First-principles data

Task: estimate the SevenNet-l3i5 (machine-learned potential) result for Y3NbO7 [No. 63] (remark: without LO-TO splitting).
Answer: highest Γ-point phonon frequency 858 cm-1

Q: What does r2SCAN give for Al3PAs2 [No. 186] ([1-100] axis strained uniaxially by -2%) (remark: without LO-TO splitting)?
A: The highest Γ-point phonon frequency is 462 cm-1.

Task: estimate the AM05 result for WAl [P4/mmm] (on the lattice of TiAl) (remark: without LO-TO splitting).
Answer: highest Γ-point phonon frequency 334 cm-1

Task: estimate the PBEsol result for In3AlSbAs3 [Pmm2] (on the lattice of In3AlSbP3) (remark: without LO-TO splitting).
Answer: highest Γ-point phonon frequency 366 cm-1

Q: What does PBEsol give for ordered Cs2Se0.5S2.5 [No. 8] (lattice fixed to that of Fr4SeS5) (remark: without LO-TO splitting)?
A: The highest Γ-point phonon frequency is 455 cm-1.

Task: estimate the SOGGA result for Li3Tl [No. 225] (under 3 GPa pressure) (remark: without LO-TO splitting).
Answer: highest Γ-point phonon frequency 393 cm-1

Task: estimate the PET-OMat-S (machine-learned potential) result for Zn7S3Te4 [Imm2] (+4.5% shear strain between [001] and [100]) (remark: without LO-TO splitting).
Answer: highest Γ-point phonon frequency 306 cm-1

Q: What does PET-OMat-S+D3(BJ) (machine-learned potential) give for Sr2SnI6 [No. 12] (remark: without LO-TO splitting)?
A: The highest Γ-point phonon frequency is 144 cm-1.

Q: What does PBEsol give for ordered AlAs0.2Sb0.8 [No. 160] (under 0.5 GPa pressure) (remark: without LO-TO splitting)?
A: The highest Γ-point phonon frequency is 356 cm-1.

Q: What does r²SCAN+D3(BJ) give for LaBrI2 [No. 11] (remark: without LO-TO splitting)?
A: The highest Γ-point phonon frequency is 139 cm-1.

Q: What does PET-OMAD-S (machine-learned potential) give for Cu2GeS3 [No. 44] (remark: without LO-TO splitting)?
A: The highest Γ-point phonon frequency is 383 cm-1.

Q: What does MACE-MPA-0+D3(BJ) (machine-learned potential) give for ordered In0.375Ga0.625P0.25As0.75 [No. 160] (under biaxial strain of +0.8% in the (0001) plane) (remark: without LO-TO splitting)?
A: The highest Γ-point phonon frequency is 351 cm-1.

Task: estimate the r2SCAN result for ordered AlAs0.5Sb0.5 [No. 31] (under 6 GPa pressure) (remark: without LO-TO splitting).
Answer: highest Γ-point phonon frequency 395 cm-1

Q: What does PET-OMat-S+D3(BJ) (machine-learned potential) give for ordered GaMo0.5W0.5O4F [No. 115] (+1.6% axial strain along [100] at fixed cross-section) (remark: without LO-TO splitting)?
A: The highest Γ-point phonon frequency is 950 cm-1.

Q: What does MACE-MPA-0 (machine-learned potential) give for LaAu2Si2 [No. 139] (remark: without LO-TO splitting)?
A: The highest Γ-point phonon frequency is 414 cm-1.

Q: What does MACE-MPA-0 (machine-learned potential) give for Ti3HfCN3 [P4mm] (remark: without LO-TO splitting)?
A: The highest Γ-point phonon frequency is 611 cm-1.

Task: estimate the r²SCAN+D3(BJ) result for ordered TiS1.25Te0.75 [No. 156] (+2.4% axial strain along [11-20] at fixed cross-section) (remark: without LO-TO splitting).
Answer: highest Γ-point phonon frequency 360 cm-1

Q: What does HSE06 give for Sr2Mg2PdPtSi4 [No. 21] (under biaxial strain of +2.25% in the (100) plane) (remark: without LO-TO splitting)?
A: The highest Γ-point phonon frequency is 371 cm-1.

Q: What does HISS give for BaCdAu2Zn [No. 22] (remark: without LO-TO splitting)?
A: The highest Γ-point phonon frequency is 125 cm-1.

Q: What does BEEF-vdW give for MoCu3Al2 [No. 123] (remark: without LO-TO splitting)?
A: The highest Γ-point phonon frequency is 285 cm-1.

Q: What does r2SCAN give for BaAu2SiSe2Te2 [No. 5] (remark: without LO-TO splitting)?
A: The highest Γ-point phonon frequency is 394 cm-1.

Q: What does PET-OMAD-S (machine-learned potential) give for AuIn2SbTe2 [I-4m2] (remark: without LO-TO splitting)?
A: The highest Γ-point phonon frequency is 176 cm-1.

Q: What does PBEsol give for RbCuO [No. 139] (remark: without LO-TO splitting)?
A: The highest Γ-point phonon frequency is 604 cm-1.

Q: What does PBEsol give for Mg4YSc3Ir2 [Amm2] (remark: without LO-TO splitting)?
A: The highest Γ-point phonon frequency is 258 cm-1.

Task: estimate the rVV10 result for HfZrSnS6 [No. 8] (under biaxial strain of +2% in the (001) plane) (remark: without LO-TO splitting).
Answer: highest Γ-point phonon frequency 312 cm-1

Q: What does HSE03 give for ordered Ta0.5Nb0.5Si0.5Ge0.5 [No. 25] (remark: without LO-TO splitting)?
A: The highest Γ-point phonon frequency is 372 cm-1.

Task: estimate the PBEsol result for ScZrW4 [No. 216] (ε_biax = -2.25% in the (111) plane, all other strains zero) (remark: without LO-TO splitting).
Answer: highest Γ-point phonon frequency 289 cm-1

Q: What does r2SCAN give for ordered Mg0.2Cd0.2Zn0.6S [No. 160] (+2% axial strain along [1-100] at fixed cross-section) (remark: without LO-TO splitting)?
A: The highest Γ-point phonon frequency is 386 cm-1.

Task: estimate the r2SCAN result for BeAl2SiN4 [No. 121] (remark: without LO-TO splitting).
Answer: highest Γ-point phonon frequency 821 cm-1

Q: What does r2SCAN give for VGaRu2 [No. 123] (remark: without LO-TO splitting)?
A: The highest Γ-point phonon frequency is 272 cm-1.

Q: What does PET-OMat-S (machine-learned potential) give for Ca3ZnAl3Ge2 [No. 189] (remark: without LO-TO splitting)?
A: The highest Γ-point phonon frequency is 283 cm-1.

Task: estimate the HSE06+D3 result for H5NCl2 [No. 44] (under 2 GPa pressure) (remark: without LO-TO splitting).
Answer: highest Γ-point phonon frequency 3315 cm-1